{"compound": "glassy InGaZnO4", "system": "O atom (bonded to 2 In, 1 Ga and 1 Zn; 2.49 Å from the defect) at interstitial H (charge +1; as a hydroxyl; nearest metals Ga at 2.5 Å, In at 2.6 Å, In at 2.8 Å, Zn at 2.8 Å and Ga at 2.8 Å)", "method": "DFT (r2SCAN)", "remark": "not checked against measurements; a learned potential made the glass; without the cell's charged background, about 0.2 eV higher per unit of positive charge; with the core hole its sign may differ", "O 1s binding energy shift without final-state effects, relative to the O average in the defect-free film [eV]": 0.66, "initial-state O 1s core-level shift (CLS) from the same atom's binding energy in the pristine structure [eV]": 0.13}